Computed values

Ca2AlNbO6 [I4/m] | DFT-PBEsol | density: 4.464 g/cm³ | mean distance to the nearest neighbour: 2.008 Å | lattice constant a: 5.345 Å | lattice constant c: 7.711 Å | mean distance from the Ca site to its 12 nearest neighbours: 2.702 Å
Cs<sub>2</sub>AuCl [No. 63] | DFT-PBEsol | volume: 40.0 Å³ per atom
PdCuSb<sub>2</sub> [No. 164] | WC | volume: 20.0 Å³ per atom
K<sub>2</sub>HSeI [No. 11] | DFT-r2SCAN | mean electron effective mass: 0.37 electron masses
Ca<sub>2</sub>ZnO<sub>3</sub> [No. 71] | DFT-PBEsol | volume: 12.7 Å³ per atom
Cs<sub>2</sub>TaF<sub>4</sub> [No. 69] | LDA+U | density of states within about 0.4 eV of the Fermi level: 0.773 states/eV per atom
ScAlN2 [R-3m], -2.4% uniaxial strain along [11-20], other dimensions held | DFT-PBEsol | energy relative to the unstrained cell: 9.001 meV/atom | uniaxial stress, positive in tension: -12.34 GPa
KGaSnS<sub>4</sub> [No. 82] | MACE-MPA-0 (machine-learned potential) | formation energy: -0.75 eV per atom